DFT results

1. SnSi5 [P-3m1], substitutional B on the Si site (B_{Si}) (site 4 of 5), 1 in 30: DFT (PBEsol) lattice parameter a 3.908 Å, unit-cell edge length c 19.59 Å, mean distance between the dopant and its 4 nearest neighbours 2.184 Å, change in cell volume per atom -2.386 %
2. ordered Hg0.5Zn0.5S0.75Se0.25 [P3m1]: DFT (r2SCAN) lattice parameter a 4.013 Å, unit-cell edge length c 13.47 Å